Computed values

Calculations on NiWTi₂ (#225) (+1.5% uniaxial strain along [001]) with r²SCAN yield a min. optical phonon freq. at Γ (imag. as negative) of 186.2 cm⁻¹.

With MACE-MPA-0 (machine-learned potential), we obtain for niobium monoselenide (NbSe) (#187) (on the lattice of NbS) a min. optical phonon freq. at Γ (imag. as negative) of 290.8 cm⁻¹.

Calculations on NbFeIr6 (P-6m2) with SCAN (remark: not the ground state) yield a net magnetic moment μ of 0.4 μB/atom.

With EAM (force field), we obtain for ordered Mo₀.₂₅W₀.₇₅ (#123) an average volume per atom of 16 Å3/atom.

With GGA-PBEsol, we obtain for AlIr₂TaSr (#119) (on the lattice of SrHfIr2Al) a density of electronic states g(E) within roughly 0.2 eV on either side of the Fermi level of 0.728 states/eV per atom, a direction-averaged Drude plasma frequency of 3.244 eV, an in-plane Drude plasma frequency of 3.332 eV, a bare c-axis plasma frequency ωp,c of 3.061 eV, a ⟨ρλ⟩ (orientational average) of 16.97 10⁻¹⁶ Ω m² and a (ρλ)_ab of 15.99 10⁻¹⁶ Ω m².

Calculations on Cd4HgTe5 (R3m) (+3% shear strain between [11-20] and [0001]) with PET-MAD-S 1.6 (machine-learned potential) yield an elastic strain energy of 0.946 meV/atom and a shearing stress of 0.303 GPa.

Calculations on ScMgS₂ (#166) with GGA-PBEsol yield a bulk modulus K of 91 GPa.

Calculations on L12 Mn₃Ge (#221) (-2% biaxial strain in the (001) plane) with HSEsol yield a computed energy gap of 0.0 eV. Experiment gives unstrained Mn3Ge (phase not stated) a band gap of 0 eV (a metal, no gap).

Calculations on Ag₈Pd (#139) with r2SCAN-L yield an E_f of 0.0 eV/atom.

Calculations on ordered TiPtGe₀.₅Si₀.₅ (#115) with GGA-PBEsol yield a directional harmonic mean hole mass ⟨1/mh*⟩⁻¹ of 0.699 m0, a G_Hill of 69.30 GPa, a Young's modulus E in the Hill approximation of 183.6 GPa, a second-order elastic constant C11 of 281.1 GPa and a second-order elastic constant C12 of 99.05 GPa.

Calculations on GaLi₂LuS₄ (#82) with GGA-PBEsol (remark: without LO-TO splitting) yield a highest Γ-point phonon frequency of 365 cm⁻¹.

With LMBJ, we obtain for InAuI2 (C2/m) (+0.5% uniaxial strain along [100]) a computed energy gap of 0.8 eV.